Calculations on interstitial Zn in Si2ON2 (Cmc21) with G₀W₀@r²SCAN + r²SCAN relaxation energies (remark: a lower state may be missing; the host's gap may be too narrow; not converged with the cell's size; not checked against measurements) yield a (+/0) CTL above the VBM of 3.99 eV.
With transition-state theory with Eckart tunneling on PW6B95-D3(BJ)//ωB97X-D3(BJ), we obtain for the gas-phase protolysis InCp + CH3C(O)OH → In(CH3C(O)O) + CpH (remark: the same calculation in ωB97M-V missed its lab check on rates) a log10 of the bimolecular rate constant in cm³/(molecule·s) at 100 °C (high-pressure limit) of -21.0, a log10 of the bimolecular rate constant in cm³/(molecule·s) at 200 °C (high-pressure limit) of -19.6, a log10 of the bimolecular rate constant in cm³/(molecule·s) at 300 °C (high-pressure limit) of -18.7 and a log10 of the bimolecular rate constant in cm³/(molecule·s) at 400 °C (high-pressure limit) of -18.0.
Calculations on (111)-oriented polar orthorhombic ZrO2 (space group Pca2_1) between short-circuited (0001)-oriented cobalt electrodes (hcp cobalt constrained to the film's in-plane cell, film 6 cationic layers thick, one domain, sharp interfaces, polarization defined against the cubic fluorite parent) with PBEsol with a finer k-mesh on r²SCAN+rVV10 geometries (remark: the same calculation in HSE06 missed its lab check; an electrode reconstructed) yield an electron barrier Φe at the interface with negative bound polarization charge of 1.21 eV, an electron barrier height for polarization directed toward the interface of 1.24 eV, a depth of the valence-band maximum below the electrode Fermi level (P away from the interface) of 2.59 eV and a hole barrier height for polarization directed toward the interface of 2.57 eV.
With r²SCAN with semicore states, we obtain for a Zn atom (bonded to 4 O at 1.95 to 2.05 Å) in amorphous In-Ga-Zn oxide (In:Ga:Zn = 1:1:2) (defect-free, quenched sample 8) (remark: such values missed their lab check; a learned potential made the glass) a ⁶⁷Zn quadrupolar coupling constant C_Q of -21.9 MHz.
With one-shot HSE06 on r²SCAN+rVV10 orbitals and geometries, we obtain for a free-standing (100) film of 6 cation layers cut from antipolar orthorhombic (Pbca) ZrO2 (indexed on a 10.1 × 5.3 × 5.1 Å cell, with 2 × (O added as a peroxide) on each face per 27 Å² cell) (remark: not checked against measurements; the bare film is only metastable) a ΔE per O added as peroxide (from bare film + O2, ΔE < 0 favourable) of 0.283 eV and a change in ionization potential relative to the bare film (from the bulk VBM, averaged over both surfaces) of 1.67 eV.
Calculations on gaseous Ru(acac) (name: (acetylacetonato)ruthenium) with binary-encounter-Bethe (BEB) theory on G0W0 levels//ωB97X-D3(BJ) (remark: not checked against measurements; a ground state's spin is unsure) yield an electron-impact TICS at 50 eV of 24.1 Å², an electron-impact TICS at 70 eV of 25.3 Å², an electron-impact TICS at 100 eV of 24.6 Å², an electron-impact TICS at 200 eV of 19.8 Å², an electron-impact TICS at 500 eV of 11.8 Å² and an electron-impact TICS at 1000 eV of 7.17 Å².
With PBEsol, we obtain for the band of the rock of CH3 bonded to C (mixed with the Hf-O stretch of O bonded to C and Hf; the 3rd highest in wavenumber of 3 such; one mode per cell) at the reacting site after the step O-HfCl3* + iPrOH → O-HfCl2(OiPr)* + HCl (earlier: HfCl4 binds at O-H and loses Cl as HCl) on (101) surface of α-cristobalite SiO2 with 4.9 Q³ silanols/nm² (slab model with a cell area of 1.6 nm²) (remark: not checked against measurements; another conformer than in r2SCAN+rVV10; the product may have lower forms) an out-of-plane IR intensity per cell of 6.7 km/mol.
With HSE06, we obtain for interstitial Pd in InAl3P4 (P-43m) (an ordered alloy) (remark: a lower state may be missing; this method missed its lab check on levels) a ZPL of the conduction-band-to-defect transition (initial charge state +1) of 2.25 eV, a lattice relaxation energy for electron capture by the +1 charge state of 0.26 eV, an avg. phonon energy (e⁻ capture at q = +1) of 33 meV, a S (Huang–Rhys, lower bound) for e⁻ capture at q = +1 of 7.9, a classical electron capture barrier ΔEb (initial charge +1) of 3.82 eV and a PL peak position for radiative electron capture by the +1 charge state of 1.99 eV.
Calculations on the elementary step Me-amd* → CH3NC(CH3)NCH2* + H* on Cu(111) (Me-amd: N,N'-dimethylacetamidinate) with r²SCAN+rVV10//rev-vdW-DF2 (remark: the same calculation in rev-vdW-DF2 missed its lab check) yield a reaction barrier measured from the adsorbed reactant of 1.18 eV.
With B2GP-PLYP-D3(BJ)//ωB97X-D3(BJ), we obtain for the gas-phase dissociative ionization e⁻ + TaCl3(OiPr)2 → TaCl3(OiPr) + OiPr⁺ (rearranged) + 2 e⁻ (remark: not checked against measurements) a thermochemical threshold at 0 K of 10.16 eV.
With ωB97M-V/SMD//B3LYP-D4, we obtain for the scission by HF(aq) with H3PO4(aq) of the Si–N bond in the Si(NH2)(OH)2-NH2 cluster model of SiN_x (3 extra explicit H2O, [preassociated etchant] = 1 M, associative mechanism) (remark: this method missed its lab check; ωB97M-V's Si-N barriers are far below those from measured etch rates) an effective activation Gibbs energy at 25 °C (maximum rise above the lowest preceding minimum, reactants included) of 62.8 kJ/mol and a log10 of the per-bond transition state theory rate in s⁻¹ at 25 °C with 1 M preformed etchant complex of 1.8.
With PW6B95-D3(BJ) on a saddle from the learned potential OrbMol-v2, we obtain for the gas-phase silylation TaCp(CO)4 + SiH4 → Ta(SiH3)(CO)4 + CpH (remark: not checked against measurements; DFT didn't confirm this saddle) a singlet TS electronic energy with respect to the isolated reactants of 332.2 kJ/mol.
Calculations on the mean spectrum of 48 random O atoms in amorphous In-Zn-O with In:Zn = 1:5 (without defects, with a broadening of 1 eV, energy calibration based on the measured peak position of ZnO) with LAK with a full core hole on r²SCAN geometries (remark: such values missed their lab check; a learned potential made the glass) yield an O K-edge XANES onset energy at σ = 0.25 Mb of 531.72 eV, an O K-edge XAS centroid (528–548 eV) of 538.53 eV and an O K-edge NEXAFS peak energy (sole peak) of 534.5 eV.
Calculations on an O atom (bonded to 3 In and 1 Zn at 2.16 to 2.32 Å) in amorphous In-Zn oxide (In:Zn = 2:1) (defect-free, quenched sample 6) with LAK on r²SCAN geometries (remark: such values missed their lab check; a learned potential made the glass) yield a C_Q(¹⁷O) of -2.70 MHz.
Calculations on a shorted capacitor of wurtzite AlN (0001) between Pt(111) electrodes (8 cation planes thick, fcc Pt strained to fit the film, abrupt single-domain model, with 1/3 H added for each outermost cation at its top interface, polarized toward the top interface) with RPBE on r²SCAN+rVV10 geometries (remark: not checked against measurements; an electrode reconstructed) yield an out-of-plane electric field E_film (negative if opposed to the polarization P) of -0.6 MV/cm.
With HSE06 at r²SCAN's lattice, we obtain for Be on Ga's site next to a vacancy of N in wurtzite GaN (P63mc) (charge 0, C3v symmetry, local vibrational mode: the highest of 3, 2-fold degenerate) (remark: may lie within the host's longitudinal optical band) a mode frequency (harmonic) of 788 1/cm.
Calculations on migration of the Os interstitial in Ir1 Si1 (Pnma) (lattice constants ordered as b < a < c) with r2SCAN (remark: not checked against measurements) yield an energy barrier for migration parallel to [010] of 2.14 eV, a migration barrier within the (001) plane of 2.63 eV, an activation energy for migration in three dimensions of 2.65 eV and a formation energy of the highest transition state for Os migration, referenced to bulk Os of 4.99 eV.
Calculations on K on Ta's site in amorphous TaC (mean over sites) with PBEsol on r²SCAN geometries (remark: not checked against measurements; a learned potential made the glass; some hops differ from the host atom's; sites were chosen for an easy hop of the host's atom) yield an E_bind to an adjacent Ta vacancy (> 0 for attraction) of 1.57 eV.
Calculations on a Ti atom (in Cl3Ti; bonded to 3 Cl, and to 3 O of the surface) of the adsorbed product of the step TiCl4 → TiCl3* + Cl* on bare rutile TiO2(110) (coverage 0.87 per nm²) with HSE06 ΔSCF on r²SCAN+rVV10 geometries (remark: not checked against measurements; the product may have lower forms; less sure for a transition metal in a compound) yield a ΔBE(Ti 2p3/2) vs. gas-phase TiCl4 (reference Ti bonded to 4 Cl) of -1.17 eV.
Calculations on the surface reaction cyclo[C(CH3)(SiI3)CHCHCHCH]* → cyclo[C(CH3)(SiI2)CHCHCHCH]* + I* over the Si-terminated (210) facet of HfSi (axes b < c < a) with RPBE//rev-vdW-DF2 (remark: an adsorbate has partly split; the barrier may be too low, as DFT didn't follow the whole path; it probably has a faster way to split; the top lies below the separated reactants or products) yield a reaction barrier measured from the adsorbed reactant of -0.04 eV.
Calculations on gaseous RuCpMe (name: (cyclopentadienyl)(methyl)ruthenium) with binary-encounter-Bethe (BEB) theory on G0W0 levels//ωB97X-D3(BJ) (remark: not checked against measurements) yield a maximum of the total ionization cross section σ_ion(E) for electron collisions of 23.6 Å² and an electron impact energy at maximum σ_ion of 70 eV.
Calculations on an O–Zn defect pair (O(i)–Zn(Si)) in diamond cubic Si (Fd-3m) (total spin moment of 1 μB in the -1 charge state and 0 μB in the -2 charge state) with HISS (remark: the pair isn't bound at some charges; one vibration describes it poorly; such values missed their lab check) yield a HR factor, q = -1, starting at the q = -2 geometry of 17, a ħΩ (charge -1, -1/-2 configuration coordinate) of 22 meV, a HR factor, q = -2, starting at the q = -1 geometry of 14, a ħΩ (charge -2, -1/-2 configuration coordinate) of 25 meV and a PL FWHM (0 K, hole capture, initial charge -2) of 0.15 eV.
Calculations on Pca2₁ Hf0.5Zr0.5O2 with Zn on 3.12% and W on 3.12% of the cation sites (zero pressure, one Hf15Zr15ZnWO64 SQS) with PBEsol (remark: not checked against measurements) yield a direction-averaged optical permittivity of 5.41.
With RPBE on rescaled r²SCAN geometries, we obtain for He at a vacancy trap on the Zr sublattice of Si2 Zr1 (Cmcm) (He with 10 Si in its coordination shell, energy to create the vacancy included, uptake from He gas, Zr removed to a pure Zr reservoir) (remark: not checked against measurements) an E_sol (no ZPE) of 4.33 eV and a solution energy including r2SCAN zero-point energy of 4.41 eV.
Calculations on Ta at an interstitial site in alpha-Al2O3 (charge +2, spin 1/2, about Ci symmetry, nucleus: O with 4 Al at 1.88 to 2.20 Å and 1 Ta at 2.11 Å, 2.11 Å from the atom with the most spin, mean of 2 alike) with r²SCAN on HSE06 geometries (remark: this charge is never the stable one; the sign means little, as η is near 1) yield a ¹⁷O quadrupole coupling constant of -1.11 MHz.
Calculations on an additional O atom in a-Zr41Si11N48 (results from individual cells averaged) with r²SCAN on a learned potential's geometries (remark: a learned potential made the glass; too high, as those sites weren't relaxed in DFT) yield a median relative energy of the remaining sites above the ground-state site of 3.11 eV.
With LAK on r²SCAN geometries, we obtain for a Zn atom (bonded to 5 O; to 4 O without the defect; 2.87 Å from the defect) at interstitial H (charge +1; as a hydroxyl; nearest metals Ga at 2.4 Å, Ga at 2.5 Å, Zn at 2.9 Å, In at 3.1 Å and Ga at 3.2 Å) in amorphous indium gallium zinc oxide with an atomic ratio of In:Ga:Zn = 1:2:1 (remark: such values missed their lab check; a learned potential made the glass) a ⁶⁷Zn quadrupolar coupling constant C_Q of 16.2 MHz.
Calculations on a surface O atom (bonded to 3 Hf, and to Si of the adsorbate; 3.5 Å below the adsorbate-free surface's top heavy atom) beside intact adsorbed SiH3Cl on amorphous HfO2 with 6.7 OH per nm² (coverage 0.84 per nm²) with r²SCAN ΔSCF on r²SCAN+rVV10 geometries (remark: its lab check passed, but had no case like this; one small patch, and a learned potential made the glass; at best metastable, as a reacted form is lower) yield an O 1s core ionization energy (relative to the vacuum level of the surface with no adsorbate, calibrated using one experimental peak) of 535.29 eV, an O 1s relative binding energy (substrate line set to zero) of 0.94 eV, an O 1s CLS in the initial-state approximation, relative to the substrate peak of 0.79 eV and an O 1s XPS shift due to final-state effects, measured from the substrate's own peak of 0.15 eV.
Calculations on the reaction S-S + CH3OH → S-OCH3 + H-S of one molecule with one S-S bond in amorphous GeS2 (at one 2.06 Å bond picked for a low product, with the attacked S bonded to 1 S and 1 Ge, and the leaving S to 1 S and 1 Ge at an angle of 95° to the bond) with r²SCAN+rVV10 (remark: not checked against measurements; a learned potential made the glass) yield an energy of the pre-reaction complex relative to the gas-phase molecule and the bare glass of -0.44 eV.
Calculations on interstitially incorporated H close to where the SiO2 film meets the 4H-SiC(1-100) substrate (on the a-SiO2 side, 1.7 Å from interface 1, bonds to O: 1 at charge +1, 1 at charge -1) with r2SCAN (remark: one site in one model; shallow levels aren't counted; its rebonding leaves an atom further out short of a bond; involves a charge that breaks a bond of the interface's own; the H stays a proton, with its electrons on the stack's own atoms) yield a trap charge state in equilibrium with EF at Ev of 4H-SiC of 1 e and a most stable charge state when EF lies at the CBM of 4H-SiC of -1 e.
Calculations on a Cl atom (bonded to 4 Ta of the surface; one of 2 alike) of the adsorbed product of the step TiCl3* → TiCl2* + Cl* (earlier: TiCl4 dissociates at its bond to Cl) on clean Ta(110) surface (adsorbate coverage of 0.81 per nm²) with RPBE ΔSCF on r²SCAN+rVV10 geometries (remark: its lab check passed, but had no case like this; may be in another magnetic state; the product may have lower forms) yield a Cl 2p3/2 BE (vs. EF, one-point calibration to experiment) of 199.90 eV.
With DD-PBE0 on HSE06 geometries, we obtain for a Mg–Hf defect pair (Mg(Al)–Hf(Al)) in wurtzite AlN (P63mc) (charge -1, spin 1/2, about Cs symmetry, nucleus: N with 4 Al at 1.87 to 1.90 Å, 3.55 Å from the atom with the most spin) an isotropic hyperfine parameter A_iso of ¹⁴N of 25.7 MHz, a nitrogen-14 anisotropic hyperfine parameter (A∥ − a)/2 of 1.55 MHz and a spin density integrated over the atom's Voronoi cell of 0.047 electrons.